Simulation summary

[r²SCAN ΔSCF on r²SCAN+rVV10 geometries] Ir(111)-(2×2)-O (θ = 1/4, fcc sites), O atom (in C6H15O3Si; bonded to C and Si; one of 2 alike) of reacted Si(OEt)4 (split into C6H15O3Si (on Ir and O) and C2H5O (on Ir)), θ = 0.98 nm⁻² (remark: not checked against measurements; other products may be lower): core-level O 1s binding-energy shift (relative to O bonded to C and Si in gaseous Si(OEt)4, after adding the adsorbate-free surface's work function) = -0.47 eV, initial-state part of the O 1s shift (relative to O bonded to C and Si in gaseous Si(OEt)4, after adding the adsorbate-free surface's work function) = 1.16 eV, final-state (screening) part of the O 1s shift (relative to O bonded to C and Si in gaseous Si(OEt)4, after adding the adsorbate-free surface's work function) = -1.63 eV
[LAK ΔSCF on r²SCAN geometries] amorphous HfO₂ layer between (001)-oriented TiN electrodes with an additional 5.2 oxygen atoms per square nanometre, O atom (bonded to 1 Ti at 1.73 Å and 1 Hf at 2.22 Å with an angle of 134°; 2.1 Å into the amorphous HfO2 from the electrode's outer plane) in a stack (remark: atoms' shifts narrowly missed their lab check; one small model of the interface; the stack has a lower, rebuilt form; the shift's zero is unsure by a few tenths of an eV): core-level O 1s binding-energy shift (relative to the mean line 3 to 5.5 Å from the metal in the amorphous HfO2) = -0.58 eV
[RPBE ΔSCF on r²SCAN+rVV10 geometries] clean NiAl(110) surface, O atom (bonded to 2 O) of intact adsorbed O3, θ = 1.08 nm⁻² (remark: not checked against measurements; at best metastable, as a reacted form is lower): core-level O 1s binding-energy shift (relative to O bonded to 2 O in gaseous O3, after adding the adsorbate-free surface's work function) = -10.45 eV
[r²SCAN ΔSCF on HSE06 geometries] amorphous HfO₂ on an amorphous InGa₃Zn₂O₈ substrate, O atom (bonded to 1 Ga at 1.75 Å, 1 Zn at 2.00 Å and 1 In at 2.08 Å; 3.0 Å from the defect's centre; 1.8 Å into the amorphous InGa3Zn2O8 from the interface) at an O vacancy with added F (charge +1; 0.8 Å into the amorphous InGa3Zn2O8 from the interface) in a stack (remark: atoms' shifts narrowly missed their lab check; one small model of the interface; includes a wider rearrangement of the stack): core-level O 1s binding-energy shift (relative to the same atom without the defect) = 0.42 eV
[HSE06 ΔSCF] SiO₂/Si₀.₇₅Ge₀.₂₅(110) system with the in-plane lattice parameter fixed to that of Si, O atom (bonded to 2 Si at 1.62 Å with an angle of 147°; 1.6 Å from the defect's centre; 1.9 Å into the amorphous SiO2 from the interface) at a Si dangling bond (backed by two O and one Si) (charge 0; spin moment 1 μB; 1.4 Å into the amorphous SiO2 from the interface) in a stack (remark: atoms' shifts narrowly missed their lab check; one small model of the interface; the mean of any spin-split line): core-level O 1s binding-energy shift (relative to the mean line inside the amorphous SiO2 without the defect) = -0.81 eV
[HSE06 ΔSCF on r²SCAN geometries] Ga₂O₃ (amorphous), O atom (neighbours Ga at 1.79 Å (which has 4 O), Ga at 1.91 Å (5 O), Ga at 2.19 Å (4 O); 2.47 Å from the defect) at an O vacancy holding one H (charge -1; as H on metal; the missing O was bonded to 3 Ga; nearest metals Ga at 1.7 Å, Ga at 1.9 Å, Ga at 2.2 Å, Ga at 2.7 Å and Ga at 3.2 Å) (remark: not checked against measurements; a learned potential made the glass; metals trap two of the electrons, and in HSE06 such forms are almost never as stable as charge +1; without the cell's charged background, about 0.2 eV higher per unit of positive charge): core-level O 1s binding-energy shift (relative to its element's mean in the defect-free film) = -0.94 eV
[PBEsol ΔSCF on r²SCAN geometries] rutile tin dioxide (P4₂/mnm, tetragonal), Au replacing Sn, charge +1, atom: O with 1 Au at 2.02 Å and 2 Sn at 2.09 to 2.11 Å, 2.0 Å from the defect (remark: such values missed their lab check; less sure, as charge may have moved towards the hole): core-level O 1s binding-energy shift (relative to the perfect crystal) = 0.66 eV
[PBEsol ΔSCF on r²SCAN geometries] amorphous SiO₂ layer between (001)-oriented TaN electrodes with an additional 4.0 oxygen atoms per square nanometre, O atom (bonded to 2 Si at 1.59 to 1.61 Å with an angle of 144°; 4.7 Å into the amorphous SiO2 from the electrode's outer plane) in a stack (remark: atoms' shifts narrowly missed their lab check; one small model of the interface; the shift's zero is unsure by a few tenths of an eV): core-level O 1s binding-energy shift (relative to the mean line 3 to 5.5 Å from the metal in the amorphous SiO2) = -0.11 eV, initial-state part of the O 1s shift (relative to the mean line 3 to 5.5 Å from the metal in the amorphous SiO2) = -0.20 eV, final-state (screening) part of the O 1s shift (relative to the mean line 3 to 5.5 Å from the metal in the amorphous SiO2) = 0.09 eV
[r²SCAN ΔSCF] gallium zinc oxide (amorphous, 1 Ga per 5 Zn), O atom (neighbours Zn at 1.97 Å (which has 4 O), Ga at 1.97 Å (5 O), Zn at 2.03 Å (5 O); 3.22 Å from the defect) at an O vacancy holding two H (charge 0; as two H on metals; the missing O was bonded to 2 Ga and 1 Zn; nearest metals Ga at 1.7 Å, Zn at 1.9 Å, Ga at 2.9 Å, Zn at 3.4 Å and Zn at 3.6 Å) (remark: not checked against measurements; a learned potential made the glass; includes a lasting rearrangement of the glass): core-level O 1s binding-energy shift (relative to its element's mean in the defect-free film) = -0.86 eV
[HSE06 ΔSCF] amorphous Al₂O₃ on an amorphous SiO₂ substrate, O atom (bonded to 4 Al at 1.80 to 2.25 Å; 4.6 Å from the defect's centre; 1.3 Å into the amorphous Al2O3 from the interface) at an O vacancy (charge 0; 0.5 Å into the amorphous SiO2 from the interface) in a stack (remark: atoms' shifts narrowly missed their lab check; one small model of the interface): core-level O 1s binding-energy shift (relative to the same atom without the defect) = 0.10 eV
[PBEsol ΔSCF on r²SCAN geometries] corundum (alumina), P replacing Al, charge -4, atom: O with 3 Al at 1.76 to 2.02 Å, 1 P at 1.81 Å and 1 O at 2.22 Å, 1.8 Å from the defect (remark: such values missed their lab check): core-level O 1s binding-energy shift (relative to the perfect crystal) = -2.30 eV
[LAK ΔSCF on r²SCAN geometries] amorphous indium gallium zinc oxide with an atomic ratio of In:Ga:Zn = 5:1:6, O atom (of a hydroxyl; neighbours Zn at 2.09 Å (which has 4 O), In at 2.32 Å (6 O), In at 2.39 Å (5 O); H at 0.968 Å; 0.97 Å from the defect) at interstitial H (charge +1; as a hydroxyl; nearest metals Zn at 2.6 Å, In at 2.7 Å, In at 2.7 Å, In at 2.9 Å and Zn at 2.9 Å) (remark: a learned potential made the glass; without the cell's charged background, about 0.2 eV higher per unit of positive charge): core-level O 1s binding-energy shift (relative to its element's mean in the defect-free film) = 2.13 eV
[r²SCAN ΔSCF on HSE06 geometries] amorphous Al₂O₃ film on a β-Ga₂O₃(2̄01) substrate, O atom (bonded to 3 Al at 1.78 to 1.93 Å; 2.3 Å from the defect's centre; 4.6 Å into the amorphous Al2O3 from the interface) at an O vacancy (charge 0; 5.4 Å into the amorphous Al2O3 from the interface) in a stack (remark: atoms' shifts narrowly missed their lab check; one small model of the interface; the glass has partly ordered): core-level O 1s binding-energy shift (relative to the same atom without the defect) = -0.52 eV
[PBEsol ΔSCF on r²SCAN geometries] α-quartz silica, complex of Sn replacing Si and S replacing O, charge 0, atom: O with 1 Si at 1.62 Å and 1 Sn at 1.92 Å, 1.9 Å from the defect (remark: such values missed their lab check): core-level O 1s binding-energy shift (relative to the perfect crystal) = -0.63 eV
[HSE06 ΔSCF on r²SCAN geometries] a-InGaZnO₄ (low density, 5.53 g/cc), O atom (neighbours Ga at 1.81 Å (which has 4 O), Zn at 1.95 Å (5 O), In at 2.16 Å (5 O); 3.08 Å from the defect) at an O vacancy holding one H (charge +1; as H on metal; the missing O was bonded to 2 In, 1 Ga and 1 Zn; nearest metals Ga at 1.8 Å, In at 2.2 Å, In at 2.6 Å, Zn at 3.6 Å and Zn at 3.7 Å) (remark: not checked against measurements; a learned potential made the glass; includes a lasting rearrangement of the glass; without the cell's charged background, about 0.2 eV higher per unit of positive charge): core-level O 1s binding-energy shift (relative to its element's mean in the defect-free film) = -0.67 eV
[r²SCAN ΔSCF] amorphous indium gallium zinc oxide with an atomic ratio of In:Ga:Zn = 10:1:1, O atom (neighbours Ga at 1.90 Å (which has 4 O), In at 2.10 Å (5 O), In at 2.22 Å (5 O), In at 2.32 Å (6 O); 2.71 Å from the defect) at an O vacancy holding one H (charge +1; as H on metal; the missing O was bonded to 3 In; nearest metals In at 2.1 Å, In at 2.3 Å, In at 2.4 Å, In at 2.9 Å and Zn at 3.2 Å) (remark: not checked against measurements; a learned potential made the glass; without the cell's charged background, about 0.2 eV higher per unit of positive charge): core-level O 1s binding-energy shift (relative to its element's mean in the defect-free film) = 0.87 eV